First-principles data

NbMoB4 (P6/mmm); WC; mean density of states in a window of roughly ±0.4 eV centred on EF 0.382 states/eV per atom
thortveitite (scandium disilicate) (C2/m), (110) slab, 5.1 Å thick film; GGA-PBE; electron affinity 3.33 eV
indium sesquioxide (C2/m), (110) slab, 6.4 Å thick film; GGA-PBEsol; ionization potential 6.78 eV [experiment: In2O3 (Ia-3): ionisation energy = 8.15 eV]
Ti2CN (R-3m), (10-10) slab, 3.5 Å thick film; GGA-PBEsol; mean NN distance 1.981 Å; film thickness t from the outermost nuclear positions 2.132 Å; minimum interatomic distance 1.950 Å
ordered InSb0.5As0.5 (Cm), (010) slab, 6.7 Å thick film; GGA-PBEsol; mean NN distance 2.679 Å; film thickness t from the outermost nuclear positions 5.202 Å; minimum interatomic distance 2.614 Å
SbBr3 (C2/m), Te substituting for Br (site 2 of 2), 1 in 24; PBE+D3(BJ); unit-cell parameter a 7.007 Å; b 12.11 Å; unit-cell parameter c 6.756 Å; average distance from the impurity site to the 2 nearest atoms 2.949 Å; change in cell volume per atom -0.071 %
2H-tungsten telluride (P63/mmc), two-dimensional (2D) nanosheet, thickness 1 layer; GGA-PBE; ionization potential 4.62 eV
Si5GeN8 (Pm); PBE0@PBE; computed largest energy gap near the Fermi level 6.177 eV; computed highest occupied to lowest unoccupied eigenvalue gap 6.177 eV
RbAuSe (Cmcm), neutral Au antisite on the Se site, biaxially strained by +1.6% in the (100) plane, cell of 24 atoms; GGA-PBEsol; mean radial shift ⟨Δr⟩ of the defect's first neighbours (negative if inward) -0.203 Å; maximum atomic displacement in the host lattice 0.409 Å
KAg2SbTe4 (I-42m), (100) slab, 7.3 Å thick film; GGA-PBEsol; mean NN distance 2.783 Å; film thickness t from the outermost nuclear positions 6.439 Å; minimum interatomic distance 2.665 Å
MgAl3Si8 (R-3m); WC; volume per atom 17.8 A^3/atom
gold (Fm-3m), (110) slab, 13.2 Å thick film; GGA-PBE; mean NN distance 2.870 Å; film thickness t from the outermost nuclear positions 11.53 Å; minimum interatomic distance 2.842 Å